RbK2VF5 [Immm]
functional: r2SCAN+U
electron mass (along c): 0.57 m_e
electron mass (along b): 0.60 m_e
electron mass (along a): 0.60 m_e